Simulation summary

With DD-PBE0 on HSE06 geometries, we obtain for the Mg–vacancy complex (Mg_Ga–v_P) in zinc-blende gallium(III) phosphide (space group F-43m, cubic) (charge +1, spin 1/2, about C3v symmetry, nucleus: P with 4 Ga at 2.32 to 2.39 Å, 2.32 Å from the atom with the most spin, mean of 3 alike) (remark: this charge is never the stable one; the isotropic part lacks core polarization) an A_iso(³¹P) of 1.14 MHz and a b(³¹P) (A∥ = a + 2b) of 6.20 MHz.